With r²SCAN+rVV10, we obtain for a tetragonal P4mm KNbO3(001) slab between two Rh-terminated RhAl(001) contacts held at the same potential (monodomain ferroelectric of 17 cation planes with NbO2 terminations, CsCl-type RhAl epitaxially strained to it, atomically sharp interfaces, planes counted from the interface with negative bound polarization charge) (remark: not checked against measurements; the electrode is strained by up to 5.6%) a polar cation–anion offset (out of plane, cation plane no. 7) of 0.13 Å, a polar cation–anion offset (out of plane, cation plane no. 8) of 0.08 Å, a polar cation–anion offset (out of plane, cation plane no. 9) of 0.13 Å, a polar cation–anion offset (out of plane, cation plane no. 10) of 0.08 Å, a polar cation–anion offset (out of plane, cation plane no. 11) of 0.13 Å and a polar cation–anion offset (out of plane, cation plane no. 12) of 0.08 Å.
Calculations on the gas-phase reaction GaH2Ph → GaH + C6H6 with ωB97M(2)//PBE0-D3(BJ) (remark: not checked against measurements) yield a Δ‡H at 298 K (one step) of 275.7 kJ/mol.
Calculations on an ordered monolayer of the alcohol C18H38O (R-OH → RO* + H*, R = octadecyl, H* on a surface anion) on bare monoclinic WO3(001) substrate (grafting density 1.84 molecules/nm², 1 per simulation cell) with rev-vdW-DF2 (remark: protons moved, so the layer isn't quite the equation's product) yield a number of gauche defects in the chains of 0 per cell, an average number of bonds between adsorbate and surface, Nb of 1 per molecule and an O(molecule)–W(surface) bond length of 2.26 Å.
With scalar-relativistic Hartree-Fock, we obtain for an isolated F⁰–W⁰ atom pair (spin treatment: unrestricted, state: lowest found) (remark: unlike r2SCAN's) a twice the total spin projection (2S_z) at 1.4 Å of 5 and a twice the total spin projection (2S_z) at 1.5 Å of 5.
With TASK on r²SCAN+rVV10 geometries, we obtain for a shorted capacitor of tetragonal (P4mm) PbTiO3 (001) between SrO-ended SrRuO3(001) electrodes (17 cation planes thick, ending in TiO2, cubic perovskite SrRuO3 strained to fit the film, abrupt single-domain model, with Al in place of all the outermost cations at its top interface, polarized toward the top interface, reached by spontaneous reversal from the opposite polarity) (remark: not checked against measurements; sensitive to spin; carriers spilled into the film in r2SCAN+rVV10, so barriers and fields reflect a pinned band edge, not the interface) an out-of-plane electric field Ez inside the film (negative if antiparallel to P) of -3.4 MV/cm.
With RPBE//r²SCAN+rVV10, we obtain for the ligand transfer F* + HCl → Cl* + HF, which hands Cl to a top Al atom (originally bonded to 2 O and 2 F) on am-Al2O3 with 7.2 F per nm² of surface (surface unit cell of 1.11 nm²) (remark: r2SCAN+rVV10 missed its lab check on barriers; a lower path may exist; one patch of a glass that a learned potential made; the barrier may be largely the molecule's release from another site; the surface is metastable, as it has a lower form) an intrinsic activation energy (relative to the adsorbed reactant) of 0.64 eV, an ETS relative to the separated reactants of 0.44 eV, a barrier for the reverse step, starting from the adsorbed products of 0.24 eV and an effective activation energy Ea,eff (largest uphill climb from any state to a later one, desorption included) of 0.64 eV.
With rev-vdW-DF2, we obtain for Ni(acac)2 adsorbed on Al/Ni-terminated NiAl(110) precovered with 12.2 Al per nm² (1.64 nm² cell, acac: acetylacetonate) (remark: an adsorbed state may be short-lived) a longest Ni–O bond in the adsorbed species of 2.09 Å.
With PBE0-D3(BJ)//ωB97X-D3(BJ) (ωB97X-V for some structures), we obtain for the bimolecular gas-phase exchange MoOCl4 + AlH3 → MoH(O)Cl3 + AlH2Cl (remark: not checked against measurements) an enthalpy of the singlet transition state for step 2 of 2 relative to the separated reactants at 298 K of -93.0 kJ/mol.
Calculations on the reaction NbCp(CO)4* → Nb(cyclo[CCHCHCHCH])(CO)4* + H* on Si-terminated NbSi2(10-12) precovered with 15.6 Nb per nm² (2.05 nm² surface supercell) with harmonic transition-state theory on rev-vdW-DF2 (remark: this method missed its lab check on clean surfaces' barriers; the barrier may be too high, as the path starts above the reactants' lowest state; may be too fast, as any rise to the separated fragments isn't counted) yield a log10 of the probability of reaction per surface impingement from the gas at 300 °C of 0.0.
Calculations on H2 adsorbed on methylated amorphous SiO2 (a model of SiOCH), with 2.8 Si-CH3 and 1.4 OH per nm², carrying the product of O-H* + Ru(PhEt)(Et-chd) → O-Ru(PhEt)(Et-chd·H)* (surface cell area 1.45 nm², p = 10 Pa) with transition-state theory on ωB97M-V//r²SCAN+rVV10 (remark: not checked against measurements; one patch of a glass that a learned potential made; the slab may have a lower form) yield a log10 θ_mol,eq (fractional, non-reactive) at 250 °C of -6.7.
Calculations on the gas-phase dissociation Rh(C4H6) → Rh + 1,3-C4H6 (ligand: butadiene) with PBE0-D3(BJ)//ωB97X-D3(BJ) (remark: not checked against measurements; a ground state's spin is unsure; an atom's spin-orbit lowering may be too small) yield an energy required to break the bond at T = 0 K of 2.04 eV.
Calculations on aqueous [RuF3(H2O)3]⁻ (octahedral, singlet) with B3LYP-D4/C-PCM with no outer waters yield a min. bond length (Ru-F) of 2.085 Å, a maximum Ru–F bond length of 2.093 Å, a shortest bond distance between ruthenium and an aqua ligand of 2.175 Å and a largest Ru–Ow bond distance of 2.184 Å.
Calculations on SiCl3F/Mo3Si(110) (Si-terminated) with rev-vdW-DF2 (remark: this method missed its lab check) yield an adsorption energy ΔE_ads (exothermic negative) of -0.41 eV and a formation energy relative to HF(g), SiH4(g), HCl(g) and H2(g) of -4.05 eV.
Calculations on Mo on Li's site in ferroelectric LiNbO3 (R3c) with DD-RSH-CAM yield a Mo–O nearest-neighbour bond length for charge +2 of 2.09 Å, a Δr(Mo) from the lattice site, q = +2 of 0.16 Å, a Mo–O nearest-neighbour bond length for charge +1 of 2.09 Å, a Δr(Mo) from the lattice site, q = +1 of 0.34 Å, a Mo–O nearest-neighbour bond length for charge 0 of 2.06 Å and a Δr(Mo) from the lattice site, q = 0 of 0.31 Å.
With LAK on r²SCAN geometries, we obtain for a Zn atom (bonded to 4 O at 1.89 to 2.11 Å) in amorphous InGaZnO4 with a low mass density of 4.75 g cm⁻³ (pristine structure from quench run 4) (remark: such values missed their lab check; a learned potential made the glass) a C_Q(⁶⁷Zn) of -31.1 MHz.
Calculations on NH on a clean germanium (100) surface, p(2×2) reconstruction with asymmetric (buckled) dimers (0.78 intact molecules per nm²) with rev-vdW-DF2//r²SCAN+rVV10 (remark: the same calculation in r2SCAN+rVV10 missed its lab check; at best metastable, as a reacted form is lower in r2SCAN+rVV10) yield an adsorbate binding energy Eb (more negative = stronger binding) of -3.77 eV.